Simulation summary

| Compound | System | Functional | Remark | log10 of the forward rate constant in s⁻¹ at 200 °C | log10 of the forward rate constant in s⁻¹ at 300 °C | log10 of the forward rate constant in s⁻¹ at 400 °C |
|---|---|---|---|---|---|---|
| *MoOCl$_{4}$ → *MoCl$_{4}$ + *O on Mo(321) predosed with hydrogen to 10.8 atoms nm⁻² | surface cell area 1.11 nm² | harmonic transition-state theory on rev-vdW-DF2 | this method missed its lab check on clean surfaces' barriers; it may split as it lands; the barrier may be too high, as the path starts above the reactants' lowest state; the layer rearranges into a higher form than its reference, and a lower one may exist; may be too fast, as any rise to the separated fragments isn't counted; further bonds break past the saddle | 9.0 | 9.7 | 10.2 |